At the hybrid DFT (HSE06) level, Al on Y's site next to interstitial H in cubic Y2O3 in Ia-3 (charge +2, spin 1/2, on the Y site with 6 O at a mean 2.28 Å, about C1 symmetry, nucleus: Y with 6 O at 2.23 to 2.37 Å, 2.25 Å from the atom with the most spin) (remark: the isotropic part lacks core polarization) shows a principal ⁸⁹Y hyperfine value (smallest in size) of 8.21 MHz, a principal ⁸⁹Y hyperfine value (middle in size) of 8.50 MHz and a principal ⁸⁹Y hyperfine value (largest in size) of 8.88 MHz.

According to hybrid DFT (HSE06), the Y-Al pair (Y_Hf–Al_Si) in HfSiO₄ (hafnium silicate) in I4₁/amd (charge -1, spin 1/2, about Cs symmetry, nucleus: Y with 8 O at 2.17 to 2.40 Å, part of the defect, 2.28 Å from the atom with the most spin) (remark: the isotropic part lacks core polarization) has a principal ⁸⁹Y hyperfine value (smallest in size) of 4.28 MHz, a principal ⁸⁹Y hyperfine value (middle in size) of 4.47 MHz and a principal ⁸⁹Y hyperfine value (largest in size) of 5.05 MHz.